clean Si(001)-2×1 terminated by a monolayer of Ge, reaction Sn (adatom) + Ge (top layer) → Sn (top layer) + Ge (adatom) (incorporation of an adatom), 2.36 nm² surface cell; HSE06-D3(BJ)//r2SCAN+rVV10 (remark: not checked against measurements); incorporation energy (negative if favourable): 0.19 eV
AlN(112̄0) surface without adsorbates, reaction Ge (adatom) + Al (top layer) → Ge (top layer) + Al (adatom) (incorporation of an adatom), 1.07 nm² surface cell; HSE06-D3(BJ)//r2SCAN+rVV10 (remark: not checked against measurements); incorporation energy (negative if favourable): 1.12 eV
clean Si(001)-2×1, with its top layer of Sb, reaction In (adatom) + Sb (top layer) → In (top layer) + Sb (adatom) (incorporation of an adatom), 2.36 nm² cell; HSE06-D3(BJ)//r2SCAN+rVV10 (remark: not checked against measurements; includes a rearrangement of the surface); incorporation energy (negative if favourable): 0.72 eV
clean Si(001)-2×1, strained by −1.5% in its plane, reaction C (adatom) + Si (top layer) → C (top layer) + Si (adatom) (incorporation of an adatom), 2.29 nm² cell; HSE06-D3(BJ)//r2SCAN+rVV10 (remark: not checked against measurements); incorporation energy (negative if favourable): -0.71 eV
clean Ge(001)-2x1, reaction Te (adatom) + Ge (top layer) → Te (top layer) + Ge (adatom) (incorporation of an adatom), 2.56 nm² surface cell; HSE06-D3(BJ)//r2SCAN+rVV10 (remark: not checked against measurements); incorporation energy (negative if favourable): -0.14 eV
GaAs(110) surface without adsorbates, reaction Al (adatom) + Ga (top layer) → Al (top layer) + Ga (adatom) (incorporation of an adatom), 1.35 nm² surface cell; r2SCAN+rVV10 (remark: not checked against measurements; includes a rearrangement of the surface); incorporation energy (negative if favourable): -0.57 eV
GaN(112̄0) surface without adsorbates, reaction Si (adatom) + Ga (top layer) → Si (top layer) + Ga (adatom) (incorporation of an adatom), 1.14 nm² surface cell; ωB97M-V//r2SCAN+rVV10 (remark: not checked against measurements); incorporation energy (negative if favourable): -2.27 eV
clean Ge(001)-2x1, reaction Pb (adatom) + Ge (top layer) → Pb (top layer) + Ge (adatom) (incorporation of an adatom), 2.56 nm² surface cell; RPBE//r2SCAN+rVV10 (remark: not checked against measurements); incorporation energy (negative if favourable): 0.22 eV
clean AlN(11-20), reaction Zn (adatom) + Al (top layer) → Zn (top layer) + Al (adatom) (incorporation of an adatom), 1.07 nm² cell; ωB97M-V//r2SCAN+rVV10 (remark: not checked against measurements); incorporation energy (negative if favourable): 1.87 eV
GaAs(110) surface without adsorbates, reaction Si (adatom) + Ga (top layer) → Si (top layer) + Ga (adatom) (incorporation of an adatom), 1.35 nm² surface cell; HSE06-D3(BJ)//r2SCAN+rVV10 (remark: not checked against measurements); incorporation energy (negative if favourable): -0.82 eV
clean Si(001)-2x1, reaction Bi (adatom) + Si (top layer) → Bi (top layer) + Si (adatom) (incorporation of an adatom), 2.36 nm² surface cell; rev-vdW-DF2//r2SCAN+rVV10 (remark: not checked against measurements); incorporation energy (negative if favourable): -0.17 eV
2×1-reconstructed clean Si(001) surface at −3.0% biaxial in-plane strain, reaction Ge (adatom) + Si (top layer) → Ge (top layer) + Si (adatom) (incorporation of an adatom), 2.22 nm² surface cell; RPBE//r2SCAN+rVV10 (remark: not checked against measurements); incorporation energy (negative if favourable): 0.09 eV
clean Ge(001)-2x1, reaction Sb (adatom) + Ge (top layer) → Sb (top layer) + Ge (adatom) (incorporation of an adatom), 2.56 nm² surface cell; HSE06-D3(BJ)//r2SCAN+rVV10 (remark: not checked against measurements); incorporation energy (negative if favourable): -0.27 eV
2×1-reconstructed clean Si(001) surface at +1.5% biaxial in-plane strain, reaction Pb (adatom) + Si (top layer) → Pb (top layer) + Si (adatom) (incorporation of an adatom), 2.44 nm² surface cell; rev-vdW-DF2//r2SCAN+rVV10 (remark: not checked against measurements); incorporation energy (negative if favourable): 0.27 eV
clean Si(001)-2×1 terminated by a monolayer of As, reaction C (adatom) + As (top layer) → C (top layer) + As (adatom) (incorporation of an adatom), 2.36 nm² surface cell; r2SCAN+rVV10 (remark: not checked against measurements); incorporation energy (negative if favourable): -0.79 eV
AlN(112̄0) surface without adsorbates, reaction Si (adatom) + Al (top layer) → Si (top layer) + Al (adatom) (incorporation of an adatom), 1.07 nm² surface cell; ωB97M-V//r2SCAN+rVV10 (remark: not checked against measurements; includes a rearrangement of the surface); incorporation energy (negative if favourable): -0.42 eV
clean Si(001)-2x1, reaction Sn (adatom) + Si (top layer) → Sn (top layer) + Si (adatom) (incorporation of an adatom), 2.36 nm² surface cell; rev-vdW-DF2//r2SCAN+rVV10 (remark: not checked against measurements); incorporation energy (negative if favourable): 0.22 eV
2×1-reconstructed clean Si(001) surface at −1.5% biaxial in-plane strain, reaction P (adatom) + Si (top layer) → P (top layer) + Si (adatom) (incorporation of an adatom), 2.29 nm² surface cell; rev-vdW-DF2//r2SCAN+rVV10 (remark: not checked against measurements); incorporation energy (negative if favourable): -0.41 eV
AlN(112̄0) surface without adsorbates, reaction Ga (adatom) + Al (top layer) → Ga (top layer) + Al (adatom) (incorporation of an adatom), 1.07 nm² surface cell; HSE06-D3(BJ)//r2SCAN+rVV10 (remark: not checked against measurements; includes a rearrangement of the surface); incorporation energy (negative if favourable): 1.72 eV
clean InP(110), reaction Si (adatom) + In (top layer) → Si (top layer) + In (adatom) (incorporation of an adatom), 1.47 nm² cell; r2SCAN+rVV10 (remark: not checked against measurements); incorporation energy (negative if favourable): -1.25 eV
clean AlN(10-10), reaction Mg (adatom) + Al (top layer) → Mg (top layer) + Al (adatom) (incorporation of an adatom), 1.23 nm² cell; r2SCAN+rVV10 (remark: not checked against measurements); incorporation energy (negative if favourable): 0.26 eV
clean GaN(11-20), reaction Zn (adatom) + Ga (top layer) → Zn (top layer) + Ga (adatom) (incorporation of an adatom), 1.14 nm² cell; HSE06-D3(BJ)//r2SCAN+rVV10 (remark: not checked against measurements); incorporation energy (negative if favourable): 0.34 eV
2×1-reconstructed clean Si(001) surface at +3.0% biaxial in-plane strain, reaction In (adatom) + Si (top layer) → In (top layer) + Si (adatom) (incorporation of an adatom), 2.51 nm² surface cell; HSE06-D3(BJ)//r2SCAN+rVV10 (remark: not checked against measurements; a bare dimer is flat rather than buckled in some state; its electronic state is in doubt; on this stretched face a flat dimer may be lower); incorporation energy (negative if favourable): 0.43 eV
AlN(112̄0) surface without adsorbates, reaction Sc (adatom) + Al (top layer) → Sc (top layer) + Al (adatom) (incorporation of an adatom), 1.07 nm² surface cell; RPBE//r2SCAN+rVV10 (remark: not checked against measurements; includes a rearrangement of the surface); incorporation energy (negative if favourable): -1.48 eV
clean Si(001)-2×1 terminated by a monolayer of Sb, reaction S (adatom) + Sb (top layer) → S (top layer) + Sb (adatom) (incorporation of an adatom), 2.36 nm² surface cell; ωB97M-V//r2SCAN+rVV10 (remark: not checked against measurements); incorporation energy (negative if favourable): 0.20 eV
clean AlAs(110), reaction Si (adatom) + Al (top layer) → Si (top layer) + Al (adatom) (incorporation of an adatom), 1.36 nm² cell; RPBE//r2SCAN+rVV10 (remark: not checked against measurements); incorporation energy (negative if favourable): -0.12 eV
clean GaP(110), reaction Si (adatom) + Ga (top layer) → Si (top layer) + Ga (adatom) (incorporation of an adatom), 1.25 nm² cell; r2SCAN+rVV10 (remark: not checked against measurements); incorporation energy (negative if favourable): -0.97 eV
2×1-reconstructed clean Si(001) surface at −1.5% biaxial in-plane strain, reaction Ga (adatom) + Si (top layer) → Ga (top layer) + Si (adatom) (incorporation of an adatom), 2.29 nm² surface cell; RPBE//r2SCAN+rVV10 (remark: not checked against measurements); incorporation energy (negative if favourable): 0.37 eV
InN(101̄0) surface without adsorbates, reaction Sc (adatom) + In (top layer) → Sc (top layer) + In (adatom) (incorporation of an adatom), 1.61 nm² surface cell; HSE06-D3(BJ)//r2SCAN+rVV10 (remark: not checked against measurements; its electronic state is in doubt); incorporation energy (negative if favourable): -1.83 eV
GaN(112̄0) surface without adsorbates, reaction Sc (adatom) + Ga (top layer) → Sc (top layer) + Ga (adatom) (incorporation of an adatom), 1.14 nm² surface cell; r2SCAN+rVV10 (remark: not checked against measurements; includes a rearrangement of the surface); incorporation energy (negative if favourable): -2.10 eV
clean Si(001)-2×1, strained by −1.5% in its plane, reaction As (adatom) + Si (top layer) → As (top layer) + Si (adatom) (incorporation of an adatom), 2.29 nm² cell; HSE06-D3(BJ)//r2SCAN+rVV10 (remark: not checked against measurements); incorporation energy (negative if favourable): -0.41 eV